1. isolated F⁰–Fe⁰ atom pair, lowest-lying state found, measured from the free-atom dissociation limit: scalar-relativistic ωB97M-V (remark: not checked against measurements) interaction energy (1.5 Å apart) -3.351 eV
2. bare CoSi2(111), ending in a Si-Co-Si trilayer, surface Si atom (bonded to 3 Co and 2 Si, and to N and Sn of the adsorbate; 0.1 Å above the adsorbate-free surface's top heavy atom) beside reacted Sn(NMe2)4 (split into C6H18N3Sn (on Co and Si) and C2H6N (on Si)), coverage 0.91 per nm²: r²SCAN on r²SCAN+rVV10 geometries (remark: other products may be lower) Bader charge of Si (ground state) 0.93 e, Bader charge of Si (with the core hole, counting its charge) 0.04 e
3. exchange reaction TaI₅(g) + BH₃(g) → TaHI₄(g) + BH₂I(g): collision-limit rate theory on PW6B95-D3(BJ)//ωB97X-D3(BJ) (remark: not checked against measurements; no saddle was found, and the real rate may be far lower; one step's saddle wasn't found in DFT) log10 of an upper bound on the rate constant in cm³ molecule⁻¹ s⁻¹ (100 °C, high-pressure limit) -12.3, log10 of an upper bound on the rate constant in cm³ molecule⁻¹ s⁻¹ (200 °C, high-pressure limit) -11.3, log10 of an upper bound on the rate constant in cm³ molecule⁻¹ s⁻¹ (300 °C, high-pressure limit) -10.7, log10 of an upper bound on the rate constant in cm³ molecule⁻¹ s⁻¹ (400 °C, high-pressure limit) -10.2
4. antipolar orthorhombic (Pbca) HfO₂ co-doped with 3.12 cat.% Sc and 3.12 cat.% Ta, zero external stress, random alloy modelled by one Hf₃₀ScTaO₆₄ SQS: LDA (remark: not checked against measurements) energy relative to the polar Pca21 phase -18.6 meV per formula unit
5. gallium(III) antimonide, Ni_Ga center: DD-RSH-CAM (remark: this charge state isn't settled) distance from the Ni atom to its nearest neighbour, Sb (charge -1) 2.62 Å, displacement of the Ni atom from the lattice site (charge -1) 0.07 Å
6. clean Cu(100), reaction Hf(NEtMe)4 → C12H31HfN4* + H* (by C-H scission; Hf(NEtMe)4 = tetrakis(ethylmethylamido)hafnium), in-plane cell area 1.01 nm², pressure of the gas 10 Pa: transition-state theory on rev-vdW-DF2//r²SCAN+rVV10 (remark: this method missed its lab check on sticking probabilities; assumes that the H is carried off; crowded by its periodic images; with estimated vibrations) log10 of the net rate per site in s⁻¹, ignoring competing reactions (150 °C) 0.5, log10 of the net rate per site in s⁻¹, ignoring competing reactions (250 °C) -0.8, log10 of the net rate per site in s⁻¹, ignoring competing reactions (350 °C) -1.7, log10 of the net rate per site in s⁻¹, ignoring competing reactions (450 °C) -2.3
7. zinc blende AlN, at the equilibrium lattice parameters: HSE06 on r²SCAN+rVV10 geometries (remark: not checked against measurements) highest filled level relative to the wurtzite phase's (aligned at the anions) -0.19 eV, lowest empty level relative to the wurtzite phase's (aligned at the anions) -1.27 eV
8. amorphous InGaZnO₄, O atom (bonded to 3 In and 1 Zn; 3.42 Å from the defect) at an O vacancy (charge 0; the missing O was bonded to 1 Ga and 3 Zn; nearest metals Zn at 1.7 Å, Zn at 1.8 Å, Ga at 1.8 Å, Zn at 2.6 Å and In at 3.4 Å): LAK on r²SCAN geometries (remark: such values missed their lab check; a learned potential made the glass) quadrupole coupling C_Q of ¹⁷O -2.90 MHz
9. halite-structured Al₀.₆₇Sc₀.₃₃N with a cation-site Be occupancy of 12.5% and compensating nitrogen vacancies making up 4.17% of the N sublattice, zero external stress, random alloy modelled by one Al₂₆Sc₁₆Be₆N₄₆ SQS: r²SCAN+rVV10 volume per cation site 18.88 Å³
10. otherwise H-covered Si(110), band of the bend of H bonded to two Si (one mode per cell) at the reacting site after the step SiH2CH3* → SiH* + CH4(g) (at two bonded surface atoms (Si-SiH2CH3 and Si-H)), 1.3 nm² cell: GGA-PBEsol (remark: the product may have lower forms) harmonic wavenumber 682 cm-1
11. SiH₂F(ads) → SiHF(ads) + H(ads) on the W(110) surface: r²SCAN+rVV10//rev-vdW-DF2 (remark: not checked against measurements) reaction energy (each species adsorbed separately) -0.45 eV
12. amorphous HfO₂ surface at a coverage of 6.7 OH per nm², N atom (in C8H25N4Sn; bonded to H, 2 C and Sn; donating an H bond to O) of reacted Sn(NMe2)4 (turned into C8H25N4Sn (with H from the slab, on Hf and O)), areal coverage of 0.84 per square nanometer: HSE06 ΔSCF on r²SCAN+rVV10 geometries (remark: its lab check passed, but had no case like this; one small patch, and a learned potential made the glass; other products may be lower) core-level N 1s binding energy (from the vacuum level of the adsorbate-free surface, calibrated to one measured line) 404.53 eV